DFT results

G0W0 with spin-orbit coupling run on diamond-cubic Ge in Fd-3m finished: calculated E_g = 0.67 eV
hybrid DFT (HSE06) run on perovskite HfCaO3 finished: calculated E_g = 6.15 eV
rev-vdW-DF2 run on NaB13C2 in Imma finished: calculated E_g = 2.47 eV
DFT (r2SCAN) run on IrRu2Nb2 in P4/m finished: calculated E_g = 0.00 eV
G0W0 with spin-orbit coupling run on Ca2CdZnZr2Ti2O12 in P42 finished: calculated E_g = 4.67 eV
DFT (r2SCAN) run on Ti3MnN4 in I4/mmm finished: calculated E_g = 0.00 eV
hybrid DFT (HSE06) run on Cd9O2S7 in P21 finished: calculated E_g = 1.81 eV
DFT (r2SCAN) run on Ti6Ge2Si in P-62m finished: calculated E_g = 0.00 eV
DFT (r2SCAN) run on BaB2F8 in P-4n2 finished: calculated E_g = 8.81 eV
hybrid DFT (HSE06) run on Cd3Te2Se in Cc finished: calculated E_g = 1.46 eV
G0W0 with spin-orbit coupling run on NbMgCsO4 in F-43m finished: calculated E_g = 6.65 eV
DD-r2SCANH run on Mg3S4 in P-3m1 finished: calculated E_g = 3.44 eV